LiNbO3-type TiMgO$_3$ in R3c, under uniaxial strain of -1% in the [11-20] direction / r²SCAN / average transverse strain: 0.294 %
Pt$_2$YCa in P4/mmm, under uniaxial strain of +0.75% in the [001] direction / r²SCAN / average transverse strain: -0.207 %
Mg2HfZr7Zn2 in I4mm, +2% uniaxial strain along [001] / r²SCAN / average transverse strain: -0.791 %
Al$_2$GaP$_3$ in P3m1, under uniaxial strain of -0.8% in the [0001] direction / r²SCAN / average transverse strain: 0.161 %
Cu$_4$Si in I4/m, under uniaxial strain of +1.5% in the [001] direction / r²SCAN / average transverse strain: -0.535 %
GaInS$_2$ in R3m, under uniaxial strain of +0.5% in the [0001] direction / r2SCAN+D3(BJ) / average transverse strain: -0.034 %
Pt$_2$BaAs in I-42d, under uniaxial strain of -3% in the [110] direction / r²SCAN / average transverse strain: 1.236 %
CdZnFe$_2$Ti$_8$ in I4/mmm, under uniaxial strain of -0.75% in the [001] direction / r²SCAN / average transverse strain: 0.246 %
scheelite WCaO$_4$, under uniaxial strain of -2% in the [001] direction / r²SCAN / average transverse strain: 0.468 %
Al$_4$SiC$_4$ in P6$_3$mc, under uniaxial strain of +3% in the [1-100] direction / HSE06 / average transverse strain: -0.576 %
MnCuYGe$_2$ in I-4m2, under uniaxial strain of -0.75% in the [110] direction / r²SCAN / average transverse strain: 0.210 %
AlBP$_2$ in R3m, under uniaxial strain of -1% in the [0001] direction / r²SCAN / average transverse strain: 0.226 %
ZrS$_2$ in P6$_3$mc, under uniaxial strain of +3.6% in the [0001] direction / HSE06+D3 / average transverse strain: -0.082 %
Na2MgHgF6 in R3, -0.5% uniaxial strain along [1-100] / r²SCAN / average transverse strain: 0.199 %
hexagonal LiO in P6$_3$/mmc, under uniaxial strain of -1.5% in the [11-20] direction / r²SCAN / average transverse strain: 0.285 %
Ga$_2$Se$_2$Te in I4$_1$md, under uniaxial strain of -1% in the [001] direction / r²SCAN / average transverse strain: 0.166 %
Ag$_2$CaGe$_2$ in I4/mmm, under uniaxial strain of +2% in the [110] direction / r²SCAN / average transverse strain: -0.648 %
GeSbSe$_3$ in R-3, under uniaxial strain of +0.5% in the [1-100] direction / r2SCAN+D3(BJ) / average transverse strain: -0.166 %
ScInN2 in R3m, -0.75% uniaxial strain along [0001] / r²SCAN / average transverse strain: 0.192 %
AlInScN$_3$ in P3m1, under uniaxial strain of -0.75% in the [1-100] direction / r²SCAN / average transverse strain: 0.186 %
Cs$_3$PS$_3$ in R3m, under uniaxial strain of +0.75% in the [1-100] direction / r²SCAN / average transverse strain: -0.169 %
CdPb$_3$S$_2$Se$_2$ in R3m, under uniaxial strain of -3% in the [11-20] direction / HSE06 / average transverse strain: 2.224 %
Sn$_2$GeSi$_9$ in P3m1, under uniaxial strain of +1.2% in the [0001] direction / r²SCAN / average transverse strain: -0.173 %
rhombohedral beta-CuCNS, under uniaxial strain of -1% in the [11-20] direction / r²SCAN / average transverse strain: 0.302 %